* indium gallium zinc oxide (ZnInGaO$_4$) (R3m, No. 160), lithium in an interstitial position (Li$_\text{i}$), ordered model, charge +1, no free-carrier scattering, 1e20 defects/cm³: r²SCAN + T-matrix and Boltzmann transport (remark: this method missed its lab check on dopants that give free carriers; the defect's scattering is probably a little low; the real, disordered material conducts heat much less well) lattice thermal conductivity at 300 K (along c) 15.9 W/(m K)
* first transition state in the aqueous cleavage of the Si-O bond of Si(CH3)(OH)2-OH (a cluster model of a low-k organosilicate) by water (helped by H3PO4), 3 further explicit waters, etchant at 1 mol/L, associative path; at this point: Si-O forms and 2 H transfers: B3LYP-D4/C-PCM Si-O distance (bond to the leaving group) 1.782 Å, magnitude of the imaginary frequency 337 cm-1, Si-O distance (forming bond) 2.247 Å, angle between the forming bond and the bond to the leaving group 175 degrees
* hydroxylated α-Al2O3(0001), with 15.3 bridging OH per nm², reaction Cr(CO)6 → Cr(CO)5* + CO (neutral ligand's displacement), 1.37 nm² cell: ωB97M-V//r²SCAN+rVV10 (remark: not checked against measurements; the saddle may be that of another motion) activation barrier (from the adsorbed state) 1.44 eV, transition-state energy (relative to the separated reactants) 0.97 eV, reverse barrier (from the adsorbed products) 0.79 eV, overall barrier (largest rise from any state to a later one, desorption included) 1.44 eV
* C$_2$H$_6$ on rutile TiO$_2$(110) with a chlorinated surface of 2.6 terminal and 2.6 bridging Cl per nm², coverage 0.87 per nm², intact: HSE06-D3//r²SCAN+rVV10 (remark: not checked against measurements; depends on the slab's thickness) adsorption energy (negative if bound) -0.53 eV
* a-In–Ga–Zn–O with cation ratio In:Ga:Zn = 2:1:3, In atom (bonded to 6 O; 3.77 Å from the defect) at an O vacancy holding one H (charge +1; as H on metal; the missing O was bonded to 4 In; nearest metals In at 2.1 Å, In at 2.2 Å, In at 2.4 Å, In at 2.7 Å and Zn at 3.0 Å): r2SCAN (remark: such values missed their lab check, which had only other elements; a learned potential made the glass; the sign means little, as η is near 1) quadrupole coupling C_Q of ¹¹⁵In 140 MHz, field-gradient asymmetry η 0.93
* hydroxylated hexagonal La$_2$O$_3$(0001) surface at a coverage of 10.0 OH nm⁻², C atom (in C12H29N3Ta; bonded to 3 H and C; one of 7 alike) of the adsorbed product of the step O-H* + Ta(NtBu)(NEt2)3 → O-Ta(NtBu)(NEt2)2* + HNEt2, coverage 0.83 per nm²: HSE06 ΔSCF on r²SCAN+rVV10 geometries (remark: not checked against measurements; one of several forms of this termination; the surface is metastable, as it has a lower form; the product may have lower forms; a little less sure, as it converged slowly) core-level C 1s binding-energy shift (relative to C bonded to 3 H and C in gaseous Ta(NtBu)(NEt2)3, C-C 1.53 Å) -1.36 eV
* Ga_Si near the SiO$_2$/Al$_{0.25}$Ga$_{0.75}$N polar-face interfaces, 3.7 Å into the amorphous SiO2 from interface 1, the metal face, (0001), of Al0.25Ga0.75N against SiO2, at a site bonded to 4 O: r2SCAN (remark: one site in one model; shallow levels aren't counted) stable charge across the gap of Al0.25Ga0.75N -1 e
* amorphous indium-zinc oxide (2:1 In:Zn), O atom (of a hydroxyl; neighbours In at 2.25 Å (which has 5 O), In at 2.29 Å (6 O), In at 2.32 Å (6 O); H at 0.971 Å; 0.97 Å from the defect) at interstitial H (charge +1; as a hydroxyl; nearest metals Zn at 2.4 Å, In at 2.6 Å, Zn at 2.8 Å, In at 2.9 Å and In at 2.9 Å): LAK on r²SCAN geometries (remark: such values missed their lab check; a learned potential made the glass) quadrupole coupling C_Q of ¹⁷O -6.11 MHz, field-gradient asymmetry η 0.42